Computed values

gaseous MoOBr3⁺ (cation of: tribromooxomolybdenum) was studied in ωB97M-V//ωB97X-D3(BJ), where its ground-state spin multiplicity equals 1. gaseous WHCp2 was studied in ωB97M-V//ωB97X-D3(BJ), where its ground-state spin multiplicity equals 2. Within ωB97M-V//PBE0-D3(BJ), gaseous Cu(OiPr) is found to have a ground-state spin multiplicity of 1. Within ωB97M-V//ωB97X-D3(BJ), gaseous VOCl2⁻ (anion of: dichlorooxovanadium) is found to have a ground-state spin multiplicity of 3. gaseous TaF⁺ (cation of: tantalum monofluoride) was studied in ωB97M-V//ωB97X-D3(BJ), where its ground-state spin multiplicity equals 4. gaseous Cu(OtBu)⁺ (cation of: (tert-butoxo)copper) was studied in ωB97M-V//ωB97X-D3(BJ), where its ground-state spin multiplicity equals 2. Within ωB97M-V//ωB97X-D3(BJ), gaseous RhI3 (name: rhodium triiodide) (remark: a ground state's spin is unsure) is found to have a ground-state spin multiplicity of 1. Within ωB97M-V//ωB97X-D3(BJ), gaseous Ru(acac)2(CO)⁻ (anion of: bis(acetylacetonato)(carbonyl)ruthenium) is found to have a ground-state spin multiplicity of 2. Within ωB97M-V//ωB97X-D3(BJ), gaseous InI2⁺ (cation of: indium diiodide) is found to have a ground-state spin multiplicity of 1. gaseous Zr(NMe2)3⁻ (anion of: tris(dimethylamido)zirconium) was studied in ωB97M-V//ωB97X-D3(BJ) (remark: more diffuse functions might bind the anion more), where its ground-state spin multiplicity equals 1. Within ωB97M-V//PBE0-D3(BJ), gaseous PbBr3 is found to have a ground-state spin multiplicity of 2. gaseous FeI2(CO)3⁻ (anion of: tricarbonyldiiodoiron) was studied in ωB97M-V//ωB97X-D3(BJ), where its ground-state spin multiplicity equals 2. Within ωB97M-V//ωB97X-D3(BJ), gaseous InH(OMe)⁻ (anion of: hydrido(methoxo)indium) is found to have a ground-state spin multiplicity of 1. Within ωB97M-V//ωB97X-D3(BJ), gaseous In(EtCp)Me⁺ (cation of: (ethylcyclopentadienyl)(methyl)indium) is found to have a ground-state spin multiplicity of 1. gaseous MoF4(NH2)⁺ (cation of: amidotetrafluoromolybdenum) was studied in ωB97M-V//ωB97X-D3(BJ), where its ground-state spin multiplicity equals 1. gaseous IrF2(OH)⁻ (anion of: difluoro(hydroxo)iridium) was studied in ωB97M-V//ωB97X-D3(BJ), where its ground-state spin multiplicity equals 2. Within ωB97M-V//ωB97X-D3(BJ), gaseous IrCp(PF3)⁻ (anion of: (cyclopentadienyl)(trifluorophosphine)iridium) is found to have a ground-state spin multiplicity of 2. Within ωB97M-V//ωB97X-D3(BJ), gaseous Re(NH2)⁻ (anion of: amidorhenium) (remark: a structure keeps a stray imaginary mode) is found to have a ground-state spin multiplicity of 6. Within ωB97M-V//ωB97X-D3(BJ), gaseous RhI2 (name: rhodium diiodide) (remark: a ground state's spin is unsure) is found to have a ground-state spin multiplicity of 4. Within ωB97M-V//ωB97X-D3(BJ), gaseous NtBu (name: tert-butylnitrene) is found to have a ground-state spin multiplicity of 3. Within ωB97M-V//ωB97X-D3(BJ), gaseous Zr(OiPr)2⁻ (anion of: diisopropoxozirconium) is found to have a ground-state spin multiplicity of 2. gaseous Pt(dmap)2 (dmap: 1-dimethylamino-2-propoxo) was studied in ωB97M-V//PBE0-D3(BJ), where its ground-state spin multiplicity equals 1. Within ωB97M-V//PBE0-D3(BJ), gaseous IrHCl2 is found to have a ground-state spin multiplicity of 3. Within ωB97M-V//ωB97X-D3(BJ), gaseous IrCl2(NH2)⁺ (cation of: amidodichloroiridium) is found to have a ground-state spin multiplicity of 2.